formula & symmetry & case & functional & electric quadrupole interaction constant eQV_zz/h of O-17 [MHz] & spin density integrated over the atom's Voronoi cell [electrons] \\
\hline
monoclinic HfO2 & P21/c & rhodium substituting for hafnium, charge 0, spin 1/2, about C1 symmetry, nucleus: O with 3 Hf at 2.15 to 2.30 Å and 1 Rh at 2.17 Å, 2.17 Å from the atom with the most spin & r2SCAN on HSE06 geometries & -3.63 & 0.011 \\